Formula & System & Theory & Remark & Result \\
\hline
short-circuited Pt(111)/wurtzite AlN(0001)/Pt(111) capacitor & 8 cation planes thick, fcc Pt strained to fit the film, abrupt single-domain model, with 1/3 H added for each outermost cation at its top interface, polarized toward the top interface & r2SCAN+rVV10 & not checked against measurements; an electrode reconstructed & out-of-plane zero-field polarization of the structure in the film's middle (counted from the layered hexagonal structure) 135.0 μC/cm²; electric displacement field in the film's middle 134.7 μC/cm²; out-of-plane strain in the film's middle (relative to the bulk at the same in-plane lattice) 0.1 % \\
shorted parallel-plate capacitor made of (0001)-oriented WZ AlN and (111)-oriented, titanium-terminated TiN electrodes & 8 cation planes thick, rock-salt TiN strained to fit the film, abrupt single-domain model, with 1 N added for each outermost cation at its top interface, polarized toward the top interface & r2SCAN+rVV10 & not checked against measurements & out-of-plane zero-field polarization of the structure in the film's middle (counted from the layered hexagonal structure) 137.7 μC/cm²; electric displacement field in the film's middle 139.8 μC/cm²; out-of-plane strain in the film's middle (relative to the bulk at the same in-plane lattice) 0.3 %; mean out-of-plane polar cation-anion offset in the bulk 0.59 Å \\
shorted parallel-plate capacitor made of (0001)-oriented WZ Al$_{0.75}$Y$_{0.25}$N and (111)-oriented, zirconium-terminated ZrN electrodes & thickness = 8 cation planes, lower-concentration cation in ordered zigzag chains, misfit strain applied to the rock-salt ZrN electrodes, abrupt interfaces and a single domain assumed & r2SCAN+rVV10 & not checked against measurements; carriers spilled into the film in r2SCAN+rVV10, so barriers and fields reflect a pinned band edge, not the interface & out-of-plane zero-field polarization of the structure in the film's middle (counted from the layered hexagonal structure) 120.7 μC/cm²; electric displacement field in the film's middle 125.4 μC/cm² \\
shorted metal-ferroelectric-metal structure of Pca2_1 Hf$_{0.5}$Zr$_{0.5}$O$_{2}$(001) with Mo(110) as top and bottom electrodes & 8 cation layers thick, ordered cation sublattice, bcc Mo matched to the film's in-plane cell, single-domain model with abrupt interfaces, polarization taken relative to cubic fluorite, Nb-substituted first electrode plane at the top interface, polarization pointing toward that interface & r2SCAN+rVV10 & not checked against measurements & out-of-plane zero-field polarization of the structure in the film's middle (counted from cubic fluorite) 50.8 μC/cm²; electric displacement field in the film's middle 49.8 μC/cm²; out-of-plane strain in the film's middle (relative to the bulk at the same in-plane lattice) -0.1 %; mean out-of-plane polar cation-anion offset in the bulk 0.29 Å \\
short-circuited TiN(111)/HfO$_{2}$(001)/TiN(111) capacitor with a polar Pca2_1 film and Ti-terminated electrodes & 8 cation planes thick, rock-salt TiN strained to fit the film, abrupt single-domain model, polarization counted from cubic fluorite, with 1/2 O removed and 1/2 F added for each outermost cation at its top interface, polarized toward the top interface & r2SCAN+rVV10 & not checked against measurements & out-of-plane zero-field polarization of the structure in the film's middle (counted from cubic fluorite) 53.1 μC/cm²; electric displacement field in the film's middle 52.8 μC/cm²; out-of-plane strain in the film's middle (relative to the bulk at the same in-plane lattice) -0.1 %; mean out-of-plane polar cation-anion offset in the bulk 0.29 Å \\
shorted metal-ferroelectric-metal structure of Pca2_1 Hf$_{0.5}$Zr$_{0.5}$O$_{2}$(001) with W(110) as top and bottom electrodes & 8 cation layers thick, ordered cation sublattice, bcc W matched to the film's in-plane cell, single-domain model with abrupt interfaces, polarization taken relative to cubic fluorite, Ta-substituted first electrode plane at the top interface, polarization pointing away from that interface & r2SCAN+rVV10 & not checked against measurements & out-of-plane zero-field polarization of the structure in the film's middle (counted from cubic fluorite) 60.4 μC/cm²; electric displacement field in the film's middle 62.1 μC/cm²; out-of-plane strain in the film's middle (relative to the bulk at the same in-plane lattice) -0.3 %; mean out-of-plane polar cation-anion offset in the bulk 0.29 Å \\